Computed values

Calculations on the reaction Cu(hfac)(cod)* → Cu(cod)* + hfac* on Al/Cu-terminated θ-CuAl2(101) (cod: 1,5-cyclooctadiene, hfac: hexafluoroacetylacetonate) with optB88-vdW//rev-vdW-DF2 (remark: the same calculation in rev-vdW-DF2 missed its lab check; it probably has a faster way to split) yield a reaction barrier measured from the adsorbed reactant of 0.30 eV and a transition-state energy referenced to the vapor-phase reactant of -2.39 eV.
Calculations on Si-O bond breaking by F⁻(aq) in SiO2 modeled as a Si(OH)F2-OSiH3 cluster (4 further explicit waters, etchant at 1 mol/L, associative path) with ωB97M-V/SMD//B3LYP-D4 (remark: this method missed its lab check; in ωB97M-V/SMD it lies below a neighboring minimum, so is no barrier from that side; the vibrations don't confirm a saddle) yield a first transition-state free energy referenced to the reactants at infinite separation (silicon–fluorine bond formation, 25 °C) of 8.5 kJ mol⁻¹.
Calculations on the gas-phase protolysis of cyclopentadienylindium(I) with N2H4 to In(NH2NH) + CpH with ωB97M-V//ωB97X-D3(BJ) yield an Eckart tunneling correction factor for the highest transition state at 100 °C of 1, an Eckart tunneling correction factor for the highest transition state at 200 °C of 1, an Eckart tunneling correction factor for the highest transition state at 300 °C of 1 and an Eckart tunneling correction factor for the highest transition state at 400 °C of 1.
With rev-vdW-DF2, we obtain for an ordered monolayer of the thiol C18H38S (R-SH → RS* + H*, R = octadecyl, H* on a surface anion) on bare β-Ga2O3(010) (1.46 molecules per nm², 1 per cell) (remark: this kind of calculation missed its lab check; such changes were mostly too negative; includes a rearrangement of the surface) a vacuum level shift ΔE_vac on coating, excluding band bending of -0.10 eV.
Calculations on an H atom (of a hydroxyl; nearest O at 0.974 and 1.93 Å; its O has Ga at 2.11 Å (which has 6 O), In at 2.27 Å (6 O), In at 2.57 Å (6 O)) at interstitial H (charge +1; as a hydroxyl; nearest metals Ga at 2.4 Å, In at 2.6 Å, In at 2.7 Å, In at 2.8 Å and In at 3.1 Å) in amorphous In-Ga-O with In:Ga = 3:1 with r2SCAN meta-GGA (remark: such values missed their lab check, which had only other elements; a learned potential made the glass) yield a quadrupolar coupling C_Q(²H) of 0.268 MHz and an EFG asymmetry parameter η of 0.02.
Calculations on H2O on Ir(111) with 2.9 preadsorbed PF3 per nm² (1.03 nm² cell) with rev-vdW-DF2 (remark: this method missed its lab check on clean surfaces) yield an E_ads (negative if bound) of -0.55 eV and a change in E_ads with respect to the pristine surface (positive = less strongly bound) of -0.02 eV.
With r2SCAN+rVV10//rev-vdW-DF2, we obtain for the reaction Hf(NH3)Cp2Cl2* → Hf(NH2)Cp2Cl2* + H* on Hf/N-terminated HfN(100) (remark: this method puts whole depositions too far uphill; an adsorbate's ring lies on the surface, and has nearly left its metal) a reaction energy with each species adsorbed separately of -2.63 eV.
Calculations on an O atom (bonded to 4 Zn; 3.94 Å from the defect) at an O vacancy holding one H (charge +1; as H on metal; the missing O was bonded to 1 Ga and 3 Zn; nearest metals Zn at 1.9 Å, Ga at 2.0 Å, Zn at 2.0 Å, Zn at 2.4 Å and Zn at 3.1 Å) in amorphous Ga-Zn oxide (Ga:Zn = 1:5) with LAK on r2SCAN geometries (remark: such values missed their lab check; a learned potential made the glass) yield a ¹⁷O quadrupolar coupling constant C_Q of 2.13 MHz.
With r2SCAN on HSE06 geometries, we obtain for the magnesium–aluminum complex (MgSi–AlSi) in 4H-carborundum (4H polytype, charge -1, spin 1, on the hexagonal site of Si and the quasi-cubic site of Si, about Cs symmetry, nucleus: Al with 4 C at 1.96 to 1.99 Å, part of the defect, 1.96 Å from the atom with the most spin) an aluminum-27 nuclear quadrupole coupling eQV_zz/h of 4.53 MHz and a local spin population from Voronoi analysis of 0.009 electrons.
Calculations on rhenium diffusing by the vacancy mechanism in Sc-Al compound ScAl in Pm-3m (on Al's site, paired with a vacancy of Al) with PBEsol on r2SCAN geometries (remark: the same calculation in r2SCAN missed its lab check) yield an extrinsic diffusion activation energy (fixed vacancy concentration) of 2.92 eV.
Calculations on ClF3 on bare h-La2O3(0001) (coverage 0.83 per nm², reacted: split into FCl (on La) and 2 × F (on La), 2 Cl-F bonds opened) with rev-vdW-DF2//r2SCAN+rVV10 (remark: not checked against measurements; other products may be lower) yield an energy change on reactive adsorption of the gas-phase molecule (negative if exothermic) of -4.00 eV.
Calculations on (0001)-oriented wurtzite Al0.67Sc0.33N between shorted (110)-oriented molybdenum electrodes (8 cation planes thick, ordered alloy with zigzag chains of the rarer cation, bcc Mo strained to fit the film, abrupt single-domain model, with 1/3 N removed for each outermost cation at its top interface, polarized toward the top interface) with r2SCAN+rVV10 (remark: the same calculation in HSE06 missed its lab check) yield an n-type Schottky barrier with polarisation pointing away from the interface of 1.08 eV, an electron Schottky barrier height with polarization pointing toward the interface of 1.02 eV, a hole SBH at the interface on the tail side of the polarization vector of 2.23 eV and a hole Schottky barrier height with polarization pointing toward the interface of 2.29 eV.
With rev-vdW-DF2//r2SCAN+rVV10, we obtain for the reaction O-InMe(dmp)* + H2O → O-In(OH)(dmp)* + CH4 (co-reactant's ligand exchange; following O-H* + InMe2(dmp) → O-InMe(dmp)* + CH4; the grafted In is bonded to one O and one OH of the surface; dmp = 3-dimethylaminopropyl) on hydroxylated bixbyite In2O3(111) (3.4 bridging OH nm⁻²) (1.78 nm² cell) (remark: not checked against measurements) a binding energy before reaction (negative if bound) of -1.00 eV, an energy change on going from the separated reactants to the separated products of -0.79 eV, a reaction energy ΔE, separated reactants → separated products, at the most favorable site found of -0.94 eV, an energy change from separated reactants to products still adsorbed on the surface of -0.97 eV and a desorption energy of the gaseous product of 0.19 eV.
With rev-vdW-DF2, we obtain for the SiOC(CF3)(CHC(CF3)(O)) adsorbate on Rh(100) (remark: this method missed its lab check) a formation energy against H2O(g), CH4(g), SiH4(g), HF(g) and H2(g) of 5.98 eV.
Calculations on the ligand transfer Cl* + Hacnac → acnac* + HCl (acnac = 4-iminopent-2-en-2-olate), which hands acnac to a top Mg atom (originally bonded to 5 Cl) on (10-14) MgCl2 (1.56 nm² cell) with transition-state theory on HSE06-D3(BJ)//r2SCAN+rVV10 (remark: r2SCAN+rVV10 missed its lab check on barriers; the products lie above the transition state) yield a log10 of the rate constant (s⁻¹) from the adsorbed state at 150 °C of -6.1, a log10 of the rate constant (s⁻¹) from the adsorbed state at 250 °C of -2.4 and a log10 of the rate constant (s⁻¹) from the adsorbed state at 350 °C of 0.2.
Calculations on an O atom (bonded to 2 In and 1 Ga; 3.19 Å from the defect) at an O vacancy with one H 2.1 Å away (charge -1; as H on metal; the missing O was bonded to 1 In, 1 Ga and 1 Zn; the metals nearest to the vacant site are Zn at 1.5 Å, Ga at 1.6 Å, In at 2.4 Å, Ga at 3.1 Å and Zn at 3.3 Å) in amorphous phase of In-Ga-Zn-O with 1:3:2 cation stoichiometry with r2SCAN meta-GGA (remark: such values missed their lab check; a learned potential made the glass; the structure isn't a minimum in HSE06; metals trap two of the electrons, and in HSE06 such forms are almost never as stable as charge +1) yield a ¹⁷O quadrupolar coupling constant C_Q of 5.02 MHz and an EFG asymmetry parameter η of 0.57.